First-principles data

When the reaction Rh(acac)(CO)2(g) + 1/2 SiH4(g) → Rh(s) + 1/2 SiH3OC(CH3)(CHC(CH3)(O))(g) + 2 CHCOH(g) + 1/2 CO2(g) (acac: acetylacetonate) is calculated with RPBE//rev-vdW-DF2 (remark: this method missed its lab check, putting depositions too far uphill), the ΔEel for the reaction is 4.99 eV, the Gibbs free energy of reaction at 200 °C and 1 bar partial pressure of each gas is 3.66 eV, the Gibbs free energy of reaction at 300 °C and 1 bar partial pressure of each gas is 3.41 eV and the Gibbs free energy of reaction at 400 °C and 1 bar partial pressure of each gas is 3.15 eV.

When a 6-atom Cu cluster on Si0.5Ge0.5(100)-(2×1), with one H on each dimer atom (lowest heaped or upright form) is calculated with r2SCAN+rVV10, the closest Cu···Cu contact within the cluster is 2.32 angstrom, the closest contact with a surface H atom is 1.59 angstrom, the cluster net charge from Bader analysis is -0.06 e, the net spin magnetization of the cluster by Hirshfeld partitioning is 0.0 μB and the cluster–substrate binding energy excluding the relaxation of the detached cluster (positive = bound) is 5.06 eV.

When a Si atom (bonded to 2 H and I, and to N of the surface) of intact adsorbed SiH2I2 on amorphous Si3N4 with 4.3 NH2 and 4.3 NH per nm² (coverage 0.86 per nm²) is calculated with r2SCAN ΔSCF on r2SCAN+rVV10 geometries (remark: its lab check passed, but had no case like this; one small patch, and a learned potential made the glass; the surface is metastable, as it has a lower form; partly dissociated, with a bond stretched by over 18%), the Si 2p3/2 XPS peak position on a binding-energy scale zeroed at the adsorbate-free surface's vacuum level and calibrated with one measured line is 105.17 eV, the XPS chemical shift of Si 2p3/2 from the substrate component is -0.06 eV, the Si 2p3/2 CLS in the initial-state approximation, relative to the substrate peak is 0.12 eV and the final-state contribution to the Si 2p3/2 core-level shift relative to the substrate peak is -0.18 eV.

We ran HSE06-D3(BJ)//r2SCAN+rVV10 on the etch step (*Ge)2(*SiH)SiH + H2O2(g) → (*Ge)(*SiH)SiH(OH) + *Ge(OH) (H2O2 breaking the Si-Ge back bond; Ge in place of two of the site's Si neighbours) on Si(100)-(2×1), with one H on each dimer atom (1.18 nm² cell) (remark: r2SCAN+rVV10 missed its lab check on barriers; a lower path may exist; a structure isn't fully relaxed) and found that its forward activation barrier starting from the adsorbed reactant is 1.38 eV, its transition state energy with respect to the separated reactants is 1.12 eV, its barrier height for the reverse reaction is 4.41 eV and its overall barrier height, max(Ej − Ei) for state j after state i is 1.38 eV.

When an isolated neutral Cl–Nb atom pair (lowest electronic state found, the interaction energy over the bare nuclei's repulsion) is calculated with scalar-relativistic r2SCAN (remark: not checked against measurements), the screening function at an interatomic distance of 1.2 Å is 0.00593, the screening function at an interatomic distance of 1.3 Å is 0.00403, the screening function at an interatomic distance of 1.4 Å is 0.00264, the screening function at an interatomic distance of 1.5 Å is 0.00162, the screening function at an interatomic distance of 1.6 Å is 0.000867 and the screening function at an interatomic distance of 1.8 Å is -0.000160.

When 4H-SiC (P63mc) with N on 0.781% of the C sites (3.8×10²⁰ cm⁻³) (periodic array of neutral dopants, site beside 4 Si (hexagonal), at the undoped r2SCAN lattice, site symmetry 3m, no spin-orbit coupling) is calculated with LAK on r2SCAN geometries (remark: the same calculation in HSE06 missed its lab check; another form is close in energy, and other methods may prefer it), the free-carrier optical mass for light polarised along c (rigid-band host, equal electron concentration) is 0.460 mₑ and the basal-plane (⊥ c) electron conductivity mass of the pristine host under equivalent rigid-band n-type doping is 0.405 mₑ.

We ran scalar-relativistic ωB97M-V on an isolated neutral Cl–Br atom pair (lowest electronic state found, relative to the separate atoms) (remark: not checked against measurements) and found that its interatomic potential energy U(r) at r = 0.2 Å is 11018.5 eV, its interatomic potential energy U(r) at r = 0.25 Å is 6753.2 eV, its interatomic potential energy U(r) at r = 0.3 Å is 4384.9 eV, its interatomic potential energy U(r) at r = 0.35 Å is 3008.0 eV, its interatomic potential energy U(r) at r = 0.4 Å is 2163.7 eV and its interatomic potential energy U(r) at r = 0.45 Å is 1597.1 eV.

When gaseous HfHCl2⁺ (singlet, cation of: dichlorohydridohafnium) is calculated with ωB97X-D3(BJ), the harmonic wave number ν̃ of vibration 1 of 6 in order of increasing energy is 103 1/cm, the harmonic wave number ν̃ of vibration 2 of 6 in order of increasing energy is 350 1/cm, the harmonic wave number ν̃ of vibration 3 of 6 in order of increasing energy is 440 1/cm, the harmonic wave number ν̃ of vibration 4 of 6 in order of increasing energy is 460 1/cm, the harmonic wave number ν̃ of vibration 5 of 6 in order of increasing energy is 572 1/cm and the harmonic wave number ν̃ of vibration 6 of 6 in order of increasing energy is 1814 1/cm.